- pristine Mo(110), band of the umbrella of CH3 bonded to three Mo (one mode per cell) at the reacting site after the step AlMe3 → AlMe2* + Me*, 1.1 nm² supercell: DFT-PBEsol (remark: such values missed their lab check in r2SCAN+rVV10; the product may have lower forms) harmonic frequency 1187 cm-1
- hydroxylated α-Al2O3(0001), with 15.3 bridging OH per nm², band of the bend of OH bonded to two Al (mixed with the Mo-F stretch of F bonded to Mo; the 4th highest in wavenumber of 4 such; one mode per cell) at the reacting site before the step O-H* + O-MoF5* → (O)2MoF4* + HF (earlier: MoF6 binds at O-H and loses F as HF), 1.4 nm² cell: DFT-PBEsol (remark: such values missed their lab check in r2SCAN+rVV10; less sure, as it couples to atoms that were held) harmonic frequency 712 cm-1
- amorphous SiO2 surface with 4.1 OH groups per nm², band of the Si-O stretch of OH bonded to Si (mixed with the motion of the slab's own bonds; the lower in wavenumber of 2 such; 3 modes per cell), 1.5 nm² supercell: DFT-PBEsol (remark: such values missed their lab check in r2SCAN+rVV10; one small patch, and a learned potential made the glass) harmonic vibrational frequency (intensity-weighted average) 914 cm-1
- amorphous InGaZnO4 surface with 6.9 OH groups per nm², band of the bend of OH bonded to Ga and In (the lower in wavenumber of 2 such; one mode per cell) at the reacting site after the step O-Si(SiCl3)Cl2* + H2O → O-Si(SiCl3)Cl(OH)* + HCl (earlier: Si2Cl6 binds at O-H and loses Cl as HCl; SiCl3 = trichlorosilyl), 1.2 nm² supercell: rev-vdW-DF2 (remark: such values missed their lab check in r2SCAN+rVV10; one small patch, and a learned potential made the glass; the product may have lower forms) harmonic frequency 484 cm-1
- wurtzite GaN [P63mc], Be on Ga's site next to P on N's site, charge +1, C1 symmetry, local vibrational mode: the 2nd highest of 8: DFT (r2SCAN) harmonic vibrational frequency 793 cm-1
- bare Ru(0001), band of the umbrella of CH3 bonded to three Ru (3 modes per cell) at the reacting site after the step AlMe2* → AlMe* + Me* (earlier: AlMe3 monomer dissociates at its bond to Me), 1.0 nm² cell: DFT-PBEsol (remark: such values missed their lab check in r2SCAN+rVV10; one Me had left the Al atom beforehand, which the equation doesn't show; the product may have lower forms) harmonic vibrational frequency (intensity-weighted average) 1135 cm-1
- bare TiN(100), band of the Ti-N stretch of N bonded to Hf and five Ti (mixed with the motion of the slab's own bonds; one mode per cell) at the reacting site after the step HfCl4 → HfCl3* + Cl*, 1.2 nm² cell: DFT-PBEsol (remark: such values missed their lab check in r2SCAN+rVV10; the product may have lower forms) harmonic frequency 470 cm-1
- β-Si3N4(0001) with surface densities of 6.0 nm⁻² for NH2 and 6.0 nm⁻² for NH, band of the symmetric N-H stretch of weakly hydrogen-bonded NH2 bonded to Si (3 modes per cell) at the reacting site before the step N-H* + Mo(NtBu)2(NMe2)2 → N-Mo(NtBu)2(NMe2)* + HNMe2, 1.5 nm² supercell: rev-vdW-DF2 (remark: such values missed their lab check in r2SCAN+rVV10) harmonic vibrational frequency (intensity-weighted average) 3391 cm-1